Computed values

PBE run on Si₄GeC₃ (No. 215) (remark: doubtful: it includes the strain energy of another functional's geometry) finished: mixing energy relative to SiGe and SiC in the F4̄3m structure = 404.3 meV atom⁻¹
PW91 run on Si₂GeC (No. 115) (remark: doubtful: it includes the strain energy of another functional's geometry) finished: mixing energy relative to SiGe and SiC in the F4̄3m structure = 430.6 meV atom⁻¹